Computed values

Calculations on the etch step H(g) → H (on its neighbour Si), with the surface's Ge-Si parted (the first reaction of H• near the Ge-Si back bond of (*Si)2(*SiF)GeF) on F-terminated Si0.5Ge0.5(100)-(2×1) surface with one F per dimer atom (at a site where one Si atom starts bonded to Si at 2.35, Ge at 2.39, Ge at 2.40, Ge at 2.40 Å, 1.22 nm² cell) with HSE06-D3(BJ)//r2SCAN+rVV10 (remark: not checked against measurements; one random arrangement of the alloy) yield a reaction energy relative to the separated reactants of -1.10 eV.
With optB88-vdW//rev-vdW-DF2, we obtain for the reaction MoH2(Cp)* → MoH2* + (Cp)* on Si-terminated hexagonal MoSi2(10-11) (remark: this method puts whole depositions too far uphill; the surface itself rearranges; an adsorbed atom has sunk below the surface) a reaction energy E_rxn, non-interacting separate adsorbates of 2.11 eV.
Calculations on HCHO(a) → HCO(a) + H(a) on the Ir(111) surface with a preadsorbed fluorine density of 13.6 atoms/nm² (1.03 nm² cell) with r2SCAN+rVV10//rev-vdW-DF2 (remark: not checked against measurements) yield a reaction energy E_rxn, non-interacting separate adsorbates of -0.38 eV.
With RPBE//rev-vdW-DF2, we obtain for dissociation of adsorbed HCN into CH* and N* on Si-terminated NiSi2(111) (remark: not checked against measurements) a reaction energy E_rxn, non-interacting separate adsorbates of 0.97 eV.
Calculations on the reaction Ru(acac)3* + H* → Ru(acac)2* + Hacac* on Ru(0001) (Hacac: acetylacetone (enol), acac: acetylacetonate) with RPBE//rev-vdW-DF2 (remark: this method puts whole depositions too far uphill; an adsorbed state has a lower form, perhaps behind a barrier) yield a reaction energy E_rxn, non-interacting separate adsorbates of -0.20 eV.
With rev-vdW-DF2, we obtain for the reaction Si2H6* → 2 SiH3* on Rh(111) precovered with 6.0 Cl per nm² (1.01 nm² cell) (remark: not checked against measurements; it may split as it lands; a bond is so stretched that an adsorbate may be little more than its pieces; an adsorbed state may be short-lived) a reaction energy E_rxn, non-interacting separate adsorbates of -3.26 eV.
Calculations on the reaction O-H* + MoO2Cl2 → O-MoOCl2(OH)* at a full inhibitor layer of aniline (bound by aniline + OH* → C6H6N* + H2O; 3.9 per nm²), less one molecule per cell, on amorphous Ta2O5 with 4.7 OH per nm² (1.27 nm² cell) with optB88-vdW//r2SCAN+rVV10 (remark: not checked against measurements; one patch of a glass that a learned potential made; the slab has a lower form) yield an energy change of reaction from isolated reactants to adsorbed products of -0.83 eV.
With r2SCAN+rVV10//rev-vdW-DF2, we obtain for the reaction cyclo[CH(SiCl2)CHCHCHCH]* → cyclo[CH(SiCl)CHCHCHCH]* + Cl* on Si-terminated ZrSi2(021) (axes c < a < b) (remark: not checked against measurements) a reaction energy E_rxn, non-interacting separate adsorbates of -0.67 eV.
With optB88-vdW//r2SCAN+rVV10, we obtain for the reaction MoCl5 → MoCl4* + Cl* at a full inhibitor layer of acetic acid (bound by AcOH + OH* → C2H3O2* + H2O; 5.7 per nm²), less one molecule per cell, on native oxide of Co metal (wurtzite CoO(0001) model, 5.7 bridging OH groups per nm²) (1.40 nm² cell) (remark: not checked against measurements; in the adsorbed product the ligand only bridges to the surface; other bonds change too; this method nearly closes the oxide's gap) an energy change of reaction from isolated reactants to adsorbed products of -3.10 eV.
Calculations on the splitting of SiBrCH3* into CH3* and SiBr* on the tetragonal WSi2(112) surface with silicon as the outermost layer with rev-vdW-DF2 (remark: not checked against measurements) yield a reaction energy E_rxn, non-interacting separate adsorbates of -0.14 eV.
Calculations on the reaction SiH2F* → SiHF* + H* on Si-terminated MnP-type RhSi(011) (axes b < a < c) with optB88-vdW//rev-vdW-DF2 (remark: not checked against measurements) yield a reaction energy E_rxn, non-interacting separate adsorbates of -0.22 eV.
With r2SCAN+rVV10, we obtain for the etch step (*O)(*Si)(*SiH)SiH + H(g) → (*O)(*Si)SiH2 + *SiH• (H• breaking the Si-Si dimer bond; O inserted in one of its back bonds) on Si(100)-(2×1), with one H on each dimer atom (1.18 nm² cell) (remark: not checked against measurements) a reaction energy relative to the separated reactants of -1.43 eV.
Calculations on the reaction Hf-O + HBr → Hf-Br + H-O of one molecule with one Hf-O bond in HfO2 glass (at one 2.17 Å bond picked for a low transition state, with the attacked Hf bonded to 7 O, and the leaving O to 4 Hf at angles of 101°, 106° and 130° to the bond) with r2SCAN+rVV10 (remark: this method missed its lab check on reaction energies; a learned potential made the glass; other bonds change too; the search is unsure in glasses with a metal; the molecule splits at another bond first; the attacked bond doesn't fully break) yield a product-state energy with the free molecule plus empty glass as the zero of energy (negative = more stable) of 1.11 eV.
Calculations on the reaction CHCHCCHCH* → CHCHCCH* + CH* on Co/Si-terminated CoSi2(110) with r2SCAN+rVV10//rev-vdW-DF2 (remark: not checked against measurements) yield a reaction energy E_rxn, non-interacting separate adsorbates of 0.77 eV.
Calculations on the reaction CH2CH* → C2H2* + H* on Ni(111) with RPBE//rev-vdW-DF2 (remark: not checked against measurements) yield a reaction energy E_rxn, non-interacting separate adsorbates of -0.53 eV.
With RPBE//rev-vdW-DF2, we obtain for cyclo[CCCHCHCHCH]* to CCHCHCHCHC* over Si-terminated Mo3Si(110) (remark: not checked against measurements) a reaction energy E_rxn, non-interacting separate adsorbates of 0.91 eV.